Computed values

With HISS, we obtain for monoclinic Zr₄V₃CrGe₄ (space group C2/m) (at 15 GPa) a calculated VBM–CBM gap of 0.00 eV.

Calculations on rhombohedral CaPtAl₂ (space group R3m) with DFT-HSE06 yield a calculated VBM–CBM gap of 0.00 eV.